KLiH2S2 (space group P-4m2, #115), 8 GPa / PET-OMAD-S (machine-learned potential) / lowest q = 0 optical phonon frequency ν_opt (minus sign if imaginary) -491.1 cm^-1
Hg2Mg2S3Se (space group P3m1, #156) / PET-OMAD-S (machine-learned potential) / lowest q = 0 optical phonon frequency ν_opt (minus sign if imaginary) 20.54 cm^-1
ZrCoBi (space group F-43m) / PET-OMat-S (machine-learned potential) / lowest q = 0 optical phonon frequency ν_opt (minus sign if imaginary) 170.2 cm^-1
Sr2TiPbO6 (space group P4/mmm, #123) / SevenNet-l3i5 (machine-learned potential) / lowest q = 0 optical phonon frequency ν_opt (minus sign if imaginary) -286.1 cm^-1
PbZnSeTe (space group R3m) / LDA / lowest q = 0 optical phonon frequency ν_opt (minus sign if imaginary) 22.21 cm^-1
InGaSb2 (space group P3m1, #156) / PET-OMAD-S (machine-learned potential) / lowest q = 0 optical phonon frequency ν_opt (minus sign if imaginary) 34.00 cm^-1
BaSrPb2O6 (space group P4/mmm, #123) / MACE-MPA-0 (machine-learned potential) / lowest q = 0 optical phonon frequency ν_opt (minus sign if imaginary) -83.22 cm^-1
In3Al3NSb5 (space group P3m1, #156) / PET-MAD-S 1.6 (machine-learned potential) / lowest q = 0 optical phonon frequency ν_opt (minus sign if imaginary) -209.8 cm^-1
LaSc2S4Br (space group P4/mmm, #123) / PBE / lowest q = 0 optical phonon frequency ν_opt (minus sign if imaginary) 14.71 cm^-1
TaGe (space group P63/mmc, #194) / PET-OMat-S (machine-learned potential) / lowest q = 0 optical phonon frequency ν_opt (minus sign if imaginary) 43.62 cm^-1
MoRu2Al (space group Fm-3m) / PBEsol / lowest q = 0 optical phonon frequency ν_opt (minus sign if imaginary) 150.0 cm^-1
Co2Rh (space group I4/mcm, #140) / PET-OMat-S (machine-learned potential) / lowest q = 0 optical phonon frequency ν_opt (minus sign if imaginary) -61.48 cm^-1
Mo2S3Te (space group P3m1), -0.75% uniaxial strain along [0001] / PET-OMat-S+D3(BJ) (machine-learned potential) / lowest q = 0 optical phonon frequency ν_opt (minus sign if imaginary) 31.06 cm^-1
PtLiSi (space group F-43m, #216) / r2SCAN / lowest q = 0 optical phonon frequency ν_opt (minus sign if imaginary) 252.4 cm^-1
Cs2TiF6 (space group P-3m1, #164), ε_biax = +0.75% in the (0001) plane / PBEsol / lowest q = 0 optical phonon frequency ν_opt (minus sign if imaginary) 50.03 cm^-1 / mean electronic dielectric constant ε_∞ 2.471 / directionally averaged long-wavelength refractive index 1.572 / n_e − n_o -0.034
cubic PbTiO3 / PET-OMat-S (machine-learned potential) / lowest q = 0 optical phonon frequency ν_opt (minus sign if imaginary) -191.0 cm^-1
MoWO6 (space group P4/mmm, #123), ε_biax = +1.5% in the (001) plane / PET-OMat-S (machine-learned potential) / lowest q = 0 optical phonon frequency ν_opt (minus sign if imaginary) -329.4 cm^-1
tetragonal GeO2, uniaxial strain ∥ [110]: +1.5%, transverse dimensions constant / rigid-ion Morse (force field) / lowest q = 0 optical phonon frequency ν_opt (minus sign if imaginary) 214.9 cm^-1
Cd3Hg2S3Se2 (space group R3m, #160), ε_biax = -1% in the (0001) plane / PET-MAD-S 1.6+D3(BJ) (machine-learned potential) / lowest q = 0 optical phonon frequency ν_opt (minus sign if imaginary) 16.78 cm^-1
MgHfO3 (space group Cm, #8) / SevenNet-l3i5 (machine-learned potential) / lowest q = 0 optical phonon frequency ν_opt (minus sign if imaginary) 64.82 cm^-1
In2Te3, atomically thin sheet, at the lattice parameters of Sb2Te3 / PBE / lowest q = 0 optical phonon frequency ν_opt (minus sign if imaginary) -66.35 cm^-1
LiAgH2 (space group Pmn21) / PBEsol / lowest q = 0 optical phonon frequency ν_opt (minus sign if imaginary) 60.10 cm^-1
SnS2, atomically thin sheet, biaxially strained in plane by +1.5% / PBEsol / lowest q = 0 optical phonon frequency ν_opt (minus sign if imaginary) 192.7 cm^-1
Ru2Al9 (space group P21/c, #14) / SevenNet-0 (machine-learned potential) / lowest q = 0 optical phonon frequency ν_opt (minus sign if imaginary) 30.23 cm^-1
InAlPAs (space group R3m), -1% biaxial strain in the (0001) plane / LDA / lowest q = 0 optical phonon frequency ν_opt (minus sign if imaginary) 67.22 cm^-1
Cd5S3Se2 (space group R3m, #160), ε_biax = +2% in the (0001) plane / PET-OMAD-S+D3(BJ) (machine-learned potential) / lowest q = 0 optical phonon frequency ν_opt (minus sign if imaginary) 23.91 cm^-1
CaMg2Bi2 (space group P-3m1), +1% uniaxial strain along [1-100], other dimensions held / PBEsol / lowest q = 0 optical phonon frequency ν_opt (minus sign if imaginary) 56.85 cm^-1
BiSbSe2Te (space group R3m, #160) / r2SCAN+D3(BJ) / lowest q = 0 optical phonon frequency ν_opt (minus sign if imaginary) 41.95 cm^-1
monoclinic NaOH, ε_biax = +1% in the (001) plane / r2SCAN / lowest q = 0 optical phonon frequency ν_opt (minus sign if imaginary) -268.0 cm^-1 / mean electronic dielectric constant ε_∞ 2.234 / directionally averaged long-wavelength refractive index 1.495; vs measured: unstrained NaOH (orthorhombic, Cmcm): refractive index = 1.472 (at 589 nm, greatest principal value)
CSi9 (space group I-4m2, #119) / GFN1-xTB (tight binding) / lowest q = 0 optical phonon frequency ν_opt (minus sign if imaginary) 102.3 cm^-1
Ba3ZnP2S (space group P4/mmm, #123), 1 GPa / PBE / lowest q = 0 optical phonon frequency ν_opt (minus sign if imaginary) 30.22 cm^-1
CaZnO2 (space group I41/amd) / optB88-vdW / lowest q = 0 optical phonon frequency ν_opt (minus sign if imaginary) -142.1 cm^-1